Calculated properties

Q: What does HSE give for the indium gallium aluminum antimonide InGa2Al3Sb6 in Pmm2?
A: The computed smallest direct gap is 1.152 eV.

Task: estimate the DFT-LDA result for the lanthanum gold silicide La2AuSi3 in P-6m2 (remark: doubtful: it includes the strain energy of another functional's geometry).
Answer: energy of formation -0.80 eV per atom

Q: What does GW (G0W0 from PBE) give for Al3P2As in I-4m2?
A: The computed band gap is 2.24 eV.

Q: What does GGA-PBEsol give for CaHOF in R3m (+0.8% biaxial strain in the (0001) plane)?
A: The computed smallest direct gap is 5.019 eV.